DFT results

Task: estimate the TASK result for oxygen interstitial near the heterointerface of an amorphous HfO$_{2}$ film on amorphous SiO$_{2}$ (1.8 Å into the amorphous HfO2 from interface 2, bonded to 4 Hf at charge +2, bonded to 2 Hf + 1 Si at charge -2) (remark: one site in one model; a metastable level in HSE06; includes a wider rearrangement of the stack; the defect moves or rebonds away from this site; not converged with the cell's size; its depth differs with its charge; the same calculation in HSE06 missed its lab check).
Answer: E(-1/-2) − E$_{V}$, with E$_{V}$ of amorphous HfO$_{2}$ 0.93 eV